[r²SCAN+rVV10] an SnS-type monolayer of Pb2SSe (Pb and S above, Pb and Se below), in a form with no polar shift, on its own relaxed lattice (remark: not checked against measurements): energy relative to the polar form = 2.35 meV per 4-atom cell
[r²SCAN on a learned potential's geometries] one hydrogen atom introduced into the amorphous Ru72B28 structure, average over simulation cells (remark: a learned potential made the glass; too high, as those sites weren't relaxed in DFT): median energy of its other sites above the most stable = 0.66 eV
[r²SCAN+rVV10 on rev-vdW-DF2 geometries] pristine Pt(111), ordered monolayer of the carboxylic acid C13H23F3O2 (R-COOH → RCOO* + ½ H2, R = 12,12,12-trifluorododecyl), 5 × 10¹⁴ molecules/cm², 1 per cell (remark: not checked against measurements): reaction energy per molecule (from the uncoated surface and the gas, negative if favourable) = -1.37 eV, work function of the uncoated surface = 5.84 eV
[DD-PBE0 on HSE06 geometries] HfZrO4 (Pc), W on Hf's site next to interstitial O, polar orthorhombic phase, Hf and Zr in alternate (001) planes, charge +1, spin 1/2, about C1 symmetry, nucleus: O with 1 Hf at 1.97 Å and 2 Zr at 2.01 to 2.08 Å, 2.48 Å from the atom with the most spin (remark: this charge is never the stable one): isotropic ¹⁷O hyperfine coupling a = -2.77 MHz, axial ¹⁷O hyperfine coupling b (A∥ = a + 2b) = -2.49 MHz, quadrupole coupling eQVzz/h of ¹⁷O = 1.07 MHz, net spin on the atom (in its Voronoi cell) = 0.012 electrons
[HSE06-D3(BJ)//r²SCAN+rVV10] bare (001) surface of monoclinic HfO2, etch step *HfF3 + HF(g) → *HfF3-F + H (on 1 OH), where F is shared with Hf (HF splitting its H-F bond; once the site has reacted with 3 HF), cell area 1.06 nm² (remark: not checked against measurements; the surface is metastable, as it has a lower form): adsorption energy before reaction (negative if bound) = -0.63 eV, reaction energy (from the separated reactants to the product) = -1.32 eV
[r²SCAN+rVV10] clean Si(001)-2×1, band of the Ge-C stretch of CH3 bonded to Ge (mixed with the twist of GeH2 bonded to C and Si; 2 modes per cell) at the reacting site after the step GeH3CH3(g) → GeH2CH3* + H* (at the two atoms of one dimer (bare Si and bare Si)), 2.4 nm² cell (remark: not checked against measurements; the product may have lower forms): infrared intensity (per cell, field normal to the surface) = 8.6 km/mol
[HSE06-D3(BJ) on r²SCAN+rVV10 geometries] bilayer of GaSe-type In2SSe (S-In-In-Se from the bottom) midway between AbbA BccB and AbbA CaaC stacking, registry given bottom first, anions in caps (remark: not checked against measurements; sensitive to the layer spacing, which this method didn't relax): energy relative to AbbA BccB stacking = 28.43 meV per unit cell
[rev-vdW-DF2] reaction Cu(Cp)* → Cu(cyclo[CCHCHCHCH])* + H* on Al/Cu-terminated η2-CuAl(001) (axes b < c < a) (remark: this method puts whole depositions too far uphill): reaction energy (each species adsorbed separately) = 0.15 eV
[transition-state theory with Eckart tunneling on ωB97M-V//ωB97X-D3(BJ)] gas-phase reaction Al(CH3CH(CH3)O)(CH3)2 + SiF(OSiH3)3 → Al(CH3CH(CH3)O)(CH3)F + Si(CH3)(OSiH3)3, second reactant: a molecular model of a fluoride; surface modeled: silica (remark: not checked against measurements; a lower saddle may exist): log10 of the rate constant in cm³ molecule⁻¹ s⁻¹ (100 °C, high-pressure limit) = -25.1, log10 of the rate constant in cm³ molecule⁻¹ s⁻¹ (200 °C, high-pressure limit) = -23.6, log10 of the rate constant in cm³ molecule⁻¹ s⁻¹ (300 °C, high-pressure limit) = -22.6, log10 of the rate constant in cm³ molecule⁻¹ s⁻¹ (400 °C, high-pressure limit) = -21.9
[r²SCAN] W(110)/a-HfO2/W(110) stack with 6.2 extra O atoms per nm², W atom (bonded to 2 O at 2.20 to 2.35 Å, 9 W at 2.66 to 3.27 Å and 1 Al at 2.70 Å; bonded to the added Al; in the electrode's outer plane) at Al on W's site (in the electrode's outer plane) in a stack (remark: one small model of the interface; the stack has a lower, rebuilt form): Bader charge of W (ground state) = 0.04 e
[r²SCAN] amorphous 3:2:1 indium-gallium-zinc oxide, O atom (bonded to 3 In and 1 Ga; 2.96 Å from the defect) at an O vacancy holding two H (charge +2; as one H on metal and a hydroxyl; the missing O was bonded to 3 In and 1 Ga; nearest metals In at 2.1 Å, In at 2.2 Å, Ga at 2.4 Å, In at 2.4 Å and Ga at 3.7 Å) (remark: such values missed their lab check; a learned potential made the glass): quadrupole coupling C_Q of ¹⁷O = -1.25 MHz, field-gradient asymmetry η = 0.39
[LAK with a full core hole on r²SCAN geometries] In-Zn-O in the amorphous phase (In:Zn at. ratio 1:2), O atom (of a hydroxyl; neighbours Zn at 1.95 Å (which has 4 O), Zn at 1.99 Å (4 O), Zn at 2.04 Å (4 O); H at 1.030 Å; 1.03 Å from the defect) at interstitial H (charge +1; as a hydroxyl; nearest metals Zn at 2.4 Å, Zn at 2.6 Å, Zn at 2.6 Å, Zn at 2.6 Å and Zn at 2.7 Å), broadened by 1 eV, energy scale aligned to the experimental peak of ZnO (remark: not checked against measurements; a learned potential made the glass; the structure isn't a minimum in HSE06): peak cross-section of the O K-edge absorption (1st of 3 peaks) = 0.91 Mb, peak cross-section of the O K-edge absorption (2nd of 3 peaks) = 1.34 Mb, peak cross-section of the O K-edge absorption (3rd of 3 peaks) = 0.56 Mb
[r²SCAN] low-density non-crystalline InGaZnO4 (mass density 4.75 g/cm³), O atom (bonded to 2 In and 1 Ga; to 3 In and 1 Ga without the defect; 2.39 Å from the defect) at interstitial H (charge -1; as a hydroxyl; nearest metals In at 2.5 Å, Zn at 2.7 Å, Zn at 2.7 Å, In at 3.6 Å and Ga at 3.6 Å) (remark: such values missed their lab check; a learned potential made the glass; metals trap two of the electrons, and in HSE06 such forms are almost never as stable as charge +1; the sign means little, as η is near 1): quadrupole coupling C_Q of ¹⁷O = -3.38 MHz, field-gradient asymmetry η = 0.90
[HSE06 on r²SCAN+rVV10 geometries] bilayer GaS (parallel, AbbA BccB stacking), 8 GPa pressure applied perpendicular to the layers, first letter is the lowest site, anion sites in capitals (remark: not checked against measurements): calculated band gap = 2.4 eV
[PBEsol on rescaled r²SCAN geometries] Re (P63/mmc), free-standing 1.05 nm diameter [10-10] nanowire, 28 atoms per repeat (remark: functionals differ widely on its moments): largest atomic magnetic moment = 0.00 μB
[BEEF-vdW on rev-vdW-DF2 geometries] bare GaN(10-10), ordered monolayer of the carboxylic acid C8H8O2 (R-COOH → RCOO* + H*, R = benzyl, H* on a surface anion), 2.43 molecules per nm², 2 per cell (remark: not checked against measurements): reaction energy per molecule (from the uncoated surface and the gas, negative if favourable) = -3.48 eV
[r²SCAN+rVV10//rev-vdW-DF2] the reaction NbBr5* → NbBr4* + Br* on Si-terminated NbSi2(10-12) precovered with 13.7 Si per nm², 1.53 nm² cell (remark: the same calculation in rev-vdW-DF2 missed its lab check on clean surfaces' barriers; the layer has a lower arrangement that the search missed; the barrier may be too high, as the path starts above the reactants' lowest state; the surface itself rearranges): energy of the transition state relative to the gas-phase reactant = -1.59 eV
[harmonic transition-state theory on rev-vdW-DF2] reaction Ir(EtCp)* + H* → Ir* + EtCpH* on Ir(100), EtCpH: 1-ethylcyclopentadiene (remark: this method missed its lab check on barriers; only an estimate, as no saddle converged): log10 of the forward rate constant in s⁻¹ (200 °C, per site at unit coverages) = -19.0, log10 of the forward rate constant in s⁻¹ (300 °C, per site at unit coverages) = -13.3, log10 of the forward rate constant in s⁻¹ (400 °C, per site at unit coverages) = -9.2, log10 of the backward rate constant in s⁻¹ (300 °C, per site at unit coverages) = -5.5
[LAK on r²SCAN geometries] In-Ga-O in the amorphous phase (In:Ga at. ratio 3:1), O atom (bonded to 2 In and 1 Ga at 1.83 to 2.17 Å), pristine, quenched model 6 (remark: such values missed their lab check; a learned potential made the glass): quadrupole coupling C_Q of ¹⁷O = 4.64 MHz
[r²SCAN+rVV10] non-crystalline SiOₓ of composition x = 1.75 (Si40O70 cell), one NH3 molecule, at one cell's bottleneck, in a ring of 8 Si and 7 O atoms, centred 2.39 Å from the nearest atom of the undisturbed glass, closest contact H to O 1.98 Å, at the transition state (remark: the glass is a bond-switching model): Bader charge of the molecule = 0.02 e, longest bond length in the molecule = 1.018 Å, largest displacement of an atom of the glass = 0.36 Å, strain energy of the glass = 0.31 eV
[PBEsol on rescaled r²SCAN geometries] cubic AlNi (Pm-3m), Cu on one Ni site paired with O displaced from the center of a second, vacant Ni site, CsCl prototype, 108 atoms in the defect-free supercell (remark: not checked against measurements; may include binding to the vacancy beside O; only an order of magnitude, with no vibrational entropy): log10 of the equilibrium pairing constant (the pairs' concentration over the product of the lone atoms', all per host atom, in dilute solution at 100 °C) = 1.6, log10 of the equilibrium pairing constant (the pairs' concentration over the product of the lone atoms', all per host atom, in dilute solution at 400 °C) = 1.5
[r²SCAN] carbon interstitial close to the amorphous HfO2/amorphous InGaZn4O7 interface, 0.4 Å into the amorphous HfO2 from interface 2, bonded to 3 O at charge +4, bonded to 2 O + 1 Zn at charge +2, Fermi level at the VBM of amorphous InGaZn4O7, against graphite (remark: one site in one model; not converged with the cell's size; not checked against measurements): formation energy (charge +3) = -2.54 eV
[LAK on r²SCAN geometries] amorphous In-Ga oxide (In:Ga = 1:5), In atom (bonded to 6 O at 2.12 to 2.26 Å), defect-free, quenched sample 7 (remark: such values missed their lab check, which had only other elements; a learned potential made the glass): quadrupole coupling C_Q of ¹¹⁵In = -130 MHz
[r²SCAN] In-Zn-O in the amorphous phase (In:Zn at. ratio 2:1), O atom (bonded to 3 In and 1 Zn; 3.72 Å from the defect) at an O vacancy holding two H (charge +2; as one H on metal and a hydroxyl; the missing O was bonded to 4 In; nearest metals In at 1.9 Å, In at 2.4 Å, In at 2.5 Å, In at 2.9 Å and Zn at 3.5 Å) (remark: such values missed their lab check; a learned potential made the glass): quadrupole coupling C_Q of ¹⁷O = 1.84 MHz, field-gradient asymmetry η = 0.61
[LAK on r²SCAN geometries] amorphous 1:4:1 indium-gallium-zinc oxide, O atom (bonded to 3 Ga at 1.81 to 1.97 Å), pristine, quenched model 3 (remark: such values missed their lab check; a learned potential made the glass): quadrupole coupling C_Q of ¹⁷O = 3.37 MHz
[GGA-PBEsol] amorphous SiO2 with 4.1 OH per nm², band of the O-H stretch of hydrogen-bonded OH bonded to Si (the 3rd highest in wavenumber of 3 such; one mode per cell) at the reacting site after the step O-H* + SiMe3(OEt) → O-SiMe2(OEt)* + CH4, 1.5 nm² cell (remark: not checked against measurements; one small patch, and a learned potential made the glass; the product may have lower forms; rough, from few k-points): infrared intensity (per cell, summed over both in-plane directions) = 2700 km/mol
[harmonic transition-state theory on RPBE//rev-vdW-DF2] reaction Rh(C2H4)2(Cp)* + H* → Rh(C2H4)2* + CpH* on Rh(211) precovered with 11.2 H per nm², A = 1.78 nm² (remark: an adsorbate's ring lies on the surface, and has nearly left its metal; an adsorbed state may be short-lived; only an estimate, as no saddle converged; may be too fast, as any rise to the separated fragments isn't counted): log10 of the forward rate constant in s⁻¹ (200 °C, per site at unit coverages) = 8.1, log10 of the forward rate constant in s⁻¹ (300 °C, per site at unit coverages) = 9.1, log10 of the forward rate constant in s⁻¹ (400 °C, per site at unit coverages) = 9.8
[r²SCAN with half a core hole] amorphous Ga-Zn oxide (Ga:Zn = 1:1), O atom (of a hydroxyl; neighbours Ga at 1.86 Å (which has 4 O), Zn at 1.95 Å (4 O); H at 0.973 Å; 0.97 Å from the defect) at interstitial H (charge +1; as a hydroxyl; nearest metals Ga at 2.4 Å, Zn at 2.6 Å, Zn at 2.9 Å, Ga at 3.2 Å and Zn at 3.2 Å), 1 eV broadening, energy scale calibrated to ZnO's measured peak (remark: such values missed their lab check; a learned potential made the glass; includes a lasting rearrangement of the glass): onset of the O K-edge absorption (where the cross-section reaches 0.25 Mb) = 534.71 eV, centroid of the O K-edge absorption (over 528 to 548 eV) = 540.39 eV, peak energy of the O K-edge absorption (1st of 2 peaks) = 538.9 eV, peak energy of the O K-edge absorption (2nd of 2 peaks) = 545.5 eV
[r²SCAN+rVV10] ZnF2 bulk phase (P42/mnm), etch reaction ZnF2(s) + CF3COOH(g) → ZnF(CF3COO)(g) + HF(g): overall reaction energy per atom removed = 2.72 eV
[DD-PBE0 on HSE06 geometries] zinc-blende GaAs (F-43m), C on As's site next to a vacancy of As, charge -1, spin 1/2, about C1 symmetry (remark: this charge is never the stable one): net spin on all the As atoms = 0.35 electrons, net spin on all the C atoms = 0.00 electrons, net spin on all the Ga atoms = 0.65 electrons
[r²SCAN] In-Ga-O in the amorphous phase (In:Ga at. ratio 2:1), O atom (bonded to 1 In and 2 Ga; 2.76 Å from the defect) at an O vacancy holding one H (charge -1; as H on metal; the missing O was bonded to 1 In and 2 Ga; nearest metals In at 1.7 Å, Ga at 1.9 Å, Ga at 2.4 Å, In at 3.2 Å and Ga at 3.4 Å) (remark: such values missed their lab check; a learned potential made the glass; it may ionize in a larger cell; metals trap two of the electrons, and in HSE06 such forms are almost never as stable as charge +1): quadrupole coupling C_Q of ¹⁷O = 5.36 MHz, field-gradient asymmetry η = 0.55
[rev-vdW-DF2] (0001)-oriented α-Al2O3 with a hydroxylated surface (15.3 bridging OH sites/nm²), band of the antisymmetric C-H stretch of CH2 bonded to two C (one mode per cell) at the reacting site after the step Ru(chd)(CO)3 → Ru(chd)(CO)2* + CO (chd = 1,3-cyclohexadiene), simulation cell of 1.4 nm² (remark: the product may have lower forms): mean length of the stretching bonds = 1.103 Å